Simulation summary

r2SCAN-D4/SMD//B3LYP-D4 gives the aqueous reaction with reactants HF and SiH2(OH)(GeH3) and products SiH2F(OH) and GeH4 (non-ionized species at 1 mol·L⁻¹ in pure water, solvent not modeled explicitly) (remark: checked against only a few measurements; the continuum hydrates HF too weakly) a reaction free energy at 25 °C of -133.3 kJ/mol.
DLPNO-CCSD(T)/CBS//B3LYP-D4 plus ωB97M-V/SMD solvation gives the aqueous-phase reaction of H3PO4 with SiF2(OH)(OSiH3) to form SiF2(OH)(OP(O)(OH)2) and SiH3(OH) (non-ionized species at 1 mol·L⁻¹ in pure water, solvent not modeled explicitly) (remark: checked against only a few measurements) a reaction free energy at 25 °C of 23.3 kJ/mol.
ωB97M-V/C-PCM//B3LYP-D4 predicts that the aqueous reaction with reactants HF and SiCl(SiH3)3 and products HCl and SiF(SiH3)3 (non-ionized species at 1 mol·L⁻¹ in pure water, solvent not modeled explicitly) (remark: checked against only a few measurements) has a reaction free energy at 25 °C of -12.8 kJ/mol.
LC-ωPBE-D3(BJ)/SMD//B3LYP-D4 gives the aqueous reaction Si(CH3)3(OSi(OH)3) + H2SO4 → Si(CH3)3(OS(O)2(OH)) + Si(OH)4 (undissociated molecules at 1 mol/L in pure water, no explicit solvent) (remark: checked against only a few measurements) a reaction free energy at 25 °C of -6.7 kJ/mol.
r2SCAN-D4/SMD//B3LYP-D4 predicts that the aqueous reaction with reactants HCl and GeH3(OH) and products H2O and GeH3Cl (non-ionized species at 1 mol·L⁻¹ in pure water, solvent not modeled explicitly) (remark: checked against only a few measurements) has a reaction free energy at 25 °C of -48.7 kJ/mol.
LC-ωPBE-D3(BJ)/SMD//B3LYP-D4 predicts that the aqueous reaction CH3C(O)OOH + H13FSi9 (SMILES F[Si]12[SiH2][SiH]3[SiH2][SiH]([SiH2][SiH]1[SiH2]3)[SiH2]2) → CH3COOH + H13FOSi9 (SMILES F[Si]12O[SiH]3[SiH2][SiH]([SiH2][SiH]([SiH2]3)[SiH2]1)[SiH2]2) (non-ionized species at 1 mol·L⁻¹ in pure water, solvent not modeled explicitly) (remark: checked against only a few measurements) has a reaction free energy at 25 °C of -503.0 kJ/mol.
ωB97M-V/SMD//B3LYP-D4 gives the aqueous reaction CH3C(O)OOH + H8Si4 (SMILES [SiH2]1[SiH2][SiH2][SiH2]1) → CH3COOH + H8OSi4 (SMILES O1[SiH2][SiH2][SiH2][SiH2]1) (non-ionized species at 1 mol·L⁻¹ in pure water, solvent not modeled explicitly) (remark: checked against only a few measurements) a reaction free energy at 25 °C of -522.0 kJ/mol and an electronic reaction energy of -531.0 kJ/mol.
DLPNO-CCSD(T)/CBS//B3LYP-D4 plus ωB97M-V/SMD solvation predicts that the aqueous reaction H2O2 + Ti(OH)3(OTi(OH)3) → Ti(OH)3(OOH) + Ti(OH)4 (undissociated molecules at 1 mol/L in pure water, no explicit solvent) (remark: checked against only a few measurements) has a reaction free energy at 25 °C of 18.4 kJ/mol.
r2SCAN-D4/SMD//B3LYP-D4 gives the aqueous reaction with reactants H2O and SiH2Br(SiH3) and products HBr and SiH2(OH)(SiH3) (non-ionized species at 1 mol·L⁻¹ in pure water, solvent not modeled explicitly) (remark: checked against only a few measurements) a reaction free energy at 25 °C of 11.9 kJ/mol.
ωB97M-V/SMD//B3LYP-D4 gives the aqueous reaction HF + Si(GeH3)3(SiH2OH) → SiH2F(OH) + SiH(GeH3)3 (undissociated molecules at 1 mol/L in pure water, no explicit solvent) (remark: checked against only a few measurements; the continuum hydrates HF too weakly) a reaction free energy at 25 °C of -137.2 kJ/mol and an electronic reaction energy of -127.7 kJ/mol.
PBE0-D3(BJ)/SMD//B3LYP-D4 predicts that the aqueous reaction H2O + Si(GeH3)(SiH3)2(SiH2OH) → SiH2(OH)2 + SiH(GeH3)(SiH3)2 (undissociated molecules at 1 mol/L in pure water, no explicit solvent) (remark: checked against only a few measurements) has a reaction free energy at 25 °C of -81.2 kJ/mol.
LC-ωPBE-D3(BJ)/SMD//B3LYP-D4 gives the aqueous reaction with reactants H2O2 and GeH(OH)(GeH3)2 and products H2O and GeH(OH)(GeH3)(OGeH3) (non-ionized species at 1 mol·L⁻¹ in pure water, solvent not modeled explicitly) (remark: checked against only a few measurements) a reaction free energy at 25 °C of -366.3 kJ/mol.
ωB97M-V/SMD//B3LYP-D4 predicts that the aqueous-phase reaction of H3PO4 with SiH(OSiH3)3 to form Si(OSiH3)3(OP(O)(OH)2) and H2 (non-ionized species at 1 mol·L⁻¹ in pure water, solvent not modeled explicitly) (remark: checked against only a few measurements) has a reaction free energy at 25 °C of -78.5 kJ/mol and an electronic reaction energy of -93.8 kJ/mol.
PBE0-D3(BJ)/SMD//B3LYP-D4 predicts that the aqueous reaction with reactants H2O2 and GeF(GeH3)3 and products H2O and GeF(GeH3)2(OGeH3) (non-ionized species at 1 mol·L⁻¹ in pure water, solvent not modeled explicitly) (remark: checked against only a few measurements) has a reaction free energy at 25 °C of -349.1 kJ/mol.
DLPNO-CCSD(T)/CBS//B3LYP-D4 plus ωB97M-V/SMD solvation gives the aqueous reaction between HF and the [SiH2(BH3)(SiH2OH)]⁻ anion yielding SiH2F(OH) and [SiH3(BH3)]⁻ (non-ionized species at 1 mol·L⁻¹ in pure water, solvent not modeled explicitly) (remark: ωB97M-V favors borates' fluorination far too much, to judge by measurements; the continuum hydrates HF too weakly; continuum solvation is poor at so high a charge) a reaction free energy at 25 °C of -143.4 kJ/mol.
DLPNO-CCSD(T)/CBS//B3LYP-D4 plus ωB97M-V/SMD solvation gives the aqueous reaction HF + H6O9Si3 (SMILES O[Si]1(O)O[Si](O)(O)O[Si](O)(O)O1) → Si(OH)3(OSi(OH)2(OSiF(OH)2)) (undissociated molecules at 1 mol/L in pure water, no explicit solvent) (remark: checked against only a few measurements; the continuum hydrates HF too weakly) a reaction free energy at 25 °C of -16.3 kJ/mol.
ωB97M-V/C-PCM//B3LYP-D4 predicts that the aqueous reaction with reactants H3PO4 and GeH3(OH) and products H2O and P(O)(OH)2(OGeH3) (non-ionized species at 1 mol·L⁻¹ in pure water, solvent not modeled explicitly) (remark: checked against only a few measurements) has a reaction free energy at 25 °C of -8.3 kJ/mol.
ωB97M-V/SMD//B3LYP-D4 predicts that the aqueous reaction H2O2 + Zn(OH)(OGa(OH)2(H2O))(H2O)2 → Ga(OH)2(OOH)(H2O) + Zn(OH)2(H2O)2 (undissociated molecules at 1 mol/L in pure water, no explicit solvent) (remark: checked against only a few measurements) has a reaction free energy at 25 °C of 74.7 kJ/mol and an electronic reaction energy of 103.4 kJ/mol.
LC-ωPBE-D3(BJ)/SMD//B3LYP-D4 predicts that the aqueous reaction H2O + H10OSi5 (SMILES O[SiH]1[SiH2][SiH2][SiH2][SiH2]1) → SiH(OH)2(SiH2SiH2SiH2SiH3) (non-ionized species at 1 mol·L⁻¹ in pure water, solvent not modeled explicitly) (remark: checked against only a few measurements) has a reaction free energy at 25 °C of -79.1 kJ/mol.
ωB97M-V/C-PCM//B3LYP-D4 gives the aqueous reaction with reactants CH3C(O)OOH and SiH(OH)(SiH3)(OSiH3) and products CH3COOH and Si(OH)2(SiH3)(OSiH3) (non-ionized species at 1 mol·L⁻¹ in pure water, solvent not modeled explicitly) (remark: checked against only a few measurements) a reaction free energy at 25 °C of -449.3 kJ/mol.
DLPNO-CCSD(T)/CBS//B3LYP-D4 plus ωB97M-V/SMD solvation predicts that the aqueous reaction CH3C(O)OOH + H10OSi5 (SMILES O[SiH]1[SiH2][SiH2][SiH2][SiH2]1) → CH3COOH + H10O2Si5 (SMILES O[SiH]1O[SiH2][SiH2][SiH2][SiH2]1) (non-ionized species at 1 mol·L⁻¹ in pure water, solvent not modeled explicitly) (remark: checked against only a few measurements) has a reaction free energy at 25 °C of -532.8 kJ/mol.
PBE0-D3(BJ)/SMD//B3LYP-D4 predicts that the conversion of In(OH)2(NHIn(OH)2(H2O))(H2O) into In(OH)2(NH2)(H2O) and InCl(OH)2(H2O) by reaction with HCl in water (non-ionized species at 1 mol·L⁻¹ in pure water, solvent not modeled explicitly) (remark: checked against only a few measurements) has a reaction free energy at 25 °C of -93.4 kJ/mol.
ωB97M-V/SMD//B3LYP-D4 gives the aqueous reaction with reactants Si(NH2)2(OSiH3)(NHSiH3) and H2O and products SiH3(NH2) and Si(OH)(NH2)2(OSiH3) (non-ionized species at 1 mol·L⁻¹ in pure water, solvent not modeled explicitly) (remark: checked against only a few measurements) a reaction free energy at 25 °C of -36.8 kJ/mol and an electronic reaction energy of -23.6 kJ/mol.
ωB97M-V/SMD//B3LYP-D4 gives the aqueous reaction HF + H12N4O2Si4 (SMILES O[Si]1(O)N[SiH2]N[SiH2]N[SiH2]N1) → SiF(OH)2(NHSiH2NHSiH2NHSiH2NH2) (non-ionized species at 1 mol·L⁻¹ in pure water, solvent not modeled explicitly) (remark: checked against only a few measurements; the continuum hydrates HF too weakly) a reaction free energy at 25 °C of -56.0 kJ/mol and an electronic reaction energy of -98.7 kJ/mol.
r2SCAN-D4/SMD//B3LYP-D4 gives the aqueous NH3 + Sn(OH)3(OSn(OH)3) reaction that gives Sn(OH)3(NH2) + Sn(OH)4 (non-ionized species at 1 mol·L⁻¹ in pure water, solvent not modeled explicitly) (remark: checked against only a few measurements) a reaction free energy at 25 °C of 12.5 kJ/mol.
DLPNO-CCSD(T)/CBS//B3LYP-D4 plus ωB97M-V/SMD solvation predicts that the aqueous reaction HF + [Al(OH)3(NH2)]⁻ → NH3 + [AlF(OH)3]⁻ (undissociated molecules at 1 mol/L in pure water, no explicit solvent) (remark: checked against only a few measurements; the continuum hydrates HF too weakly; continuum solvation is poor at so high a charge) has a reaction free energy at 25 °C of -140.2 kJ/mol.
ωB97M-V/C-PCM//B3LYP-D4 predicts that the aqueous reaction H2O + Si(OH)3(OHf(OH)3) → Si(OH)4 + Hf(OH)4 (undissociated molecules at 1 mol/L in pure water, no explicit solvent) (remark: checked against only a few measurements) has a reaction free energy at 25 °C of 15.5 kJ/mol.
LC-ωPBE-D3(BJ)/SMD//B3LYP-D4 gives the aqueous reaction with reactants CH3C(O)OOH and SiH2F(GeH3) and products CH3COOH and SiHF(OH)(GeH3) (non-ionized species at 1 mol·L⁻¹ in pure water, solvent not modeled explicitly) (remark: checked against only a few measurements) a reaction free energy at 25 °C of -444.4 kJ/mol.
PBE0-D3(BJ)/SMD//B3LYP-D4 gives the aqueous reaction with reactants HF and Si(OH)(OSiH3)3 and products SiF(OSiH3)3 and H2O (non-ionized species at 1 mol·L⁻¹ in pure water, solvent not modeled explicitly) (remark: checked against only a few measurements; the continuum hydrates HF too weakly) a reaction free energy at 25 °C of -30.5 kJ/mol.
PBE0-D3(BJ)/SMD//B3LYP-D4 predicts that the aqueous reaction with reactants H2O and SiH2(OH)(SiH2SiH3) and products SiH2(OH)2 and Si2H6 (non-ionized species at 1 mol·L⁻¹ in pure water, solvent not modeled explicitly) (remark: checked against only a few measurements) has a reaction free energy at 25 °C of -93.4 kJ/mol.
ωB97M-V/SMD//B3LYP-D4 gives the exchange reaction Hf(OH)3(OHf(OH)3) + H3PO4 → P(O)(OH)2(OHf(OH)3) + Hf(OH)4 in aqueous medium (non-ionized species at 1 mol·L⁻¹ in pure water, solvent not modeled explicitly) (remark: checked against only a few measurements) a reaction free energy at 25 °C of -20.6 kJ/mol and an electronic reaction energy of -15.7 kJ/mol.
r2SCAN-D4/SMD//B3LYP-D4 predicts that the aqueous reaction with reactants HF and SiHF2(GeH3) and products SiHF3 and GeH4 (non-ionized species at 1 mol·L⁻¹ in pure water, solvent not modeled explicitly) (remark: checked against only a few measurements; the continuum hydrates HF too weakly) has a reaction free energy at 25 °C of -139.4 kJ/mol.